Simulation summary

MoCrN2 (space group P6_3/mmc), tin atom occupying a molybdenum lattice site (SnMo), 1 in 8 by DFT (LDA) (remark: doubtful: it includes the strain energy of another functional's geometry) → energy of substitution 4.89 eV
SnSi5C6 (space group Cm), antimony atom occupying a tin lattice site (SbSn), 1 in 4 by DFT-PBEsol → energy of substitution 1.04 eV
Al3Ga3P2As4 (space group P3m1), tin atom occupying an aluminum lattice site (SnAl) (next to 1 As and 3 P), 1 in 9 by PET-OMat-S (machine-learned potential) → energy of substitution 1.48 eV
Al3PAs2 (space group I-4m2), beryllium atom occupying an aluminum lattice site (BeAl) (next to 4 As), 1 in 15 by DFT-PBE → energy of substitution 1.40 eV
ordered In0.5Al0.5N (space group I-42d), gallium atom occupying an aluminum lattice site (GaAl), 1 in 10 by MACE-MPA-0+D3(BJ) (machine-learned potential) → energy of substitution 1.88 eV
AlBAs2 (space group R3m), C substituting for As (next to 1 B), 1 in 14 by DFT-PBE (remark: doubtful: it includes the strain energy of another functional's geometry) → energy of substitution -0.04 eV
ordered MoS0.5Se1.5 (space group P3m1), chlorine atom occupying a sulfur lattice site (ClS), 1 in 4 by MACE-MPA-0+D3(BJ) (machine-learned potential) → energy of substitution 0.41 eV
ordered In0.75Ga0.25Te0.25Se0.75 (space group P3m1), silicon atom occupying a gallium lattice site (SiGa), 1 in 4 by MACE-MPA-0+D3(BJ) (machine-learned potential) → energy of substitution 0.89 eV
lanthanum hexaboride (LaB6) (space group Pm-3m), yttrium atom occupying a lanthanum lattice site (YLa), 1 in 8 by DFT-PBE (remark: doubtful: it includes the strain energy of another functional's geometry) → energy of substitution 0.93 eV
GaAl2BP4 (space group Pmm2), Si substituting for B, 1 in 4 by rSCAN (remark: doubtful: it includes the strain energy of another functional's geometry) → energy of substitution -0.42 eV
CoNiSi4 (space group P4/mmm), Ag substituting for Ni, 1 in 4 by DFT-PBE → energy of substitution 3.23 eV
ordered MoS1.5Se0.5 (space group P3m1), nitrogen atom occupying a sulfur lattice site (NS) (site 2 of 3), 1 in 12 by PBE+D3(BJ) → energy of substitution 1.88 eV
WGeSi (space group I4mm), Mn substituting for W, 1 in 9 by PW91 (remark: doubtful: it includes the strain energy of another functional's geometry) → energy of substitution 0.42 eV
β-trigermanium tetranitride (space group P6_3/m), oxygen atom occupying a nitrogen lattice site (ON) (site 2 of 2), 1 in 16 by SevenNet-0 (machine-learned potential) → energy of substitution -1.39 eV
Pt3SSe5 (space group P3m1), chromium atom occupying a platinum lattice site (CrPt) (site 2 of 3), 1 in 12 by vdW-DF-C09 (remark: doubtful: it includes the strain energy of another functional's geometry) → energy of substitution -0.46 eV
AlSb (space group F-43m), Ga substituting for Al, 1 in 16 by PET-OMat-S (machine-learned potential) → energy of substitution 0.03 eV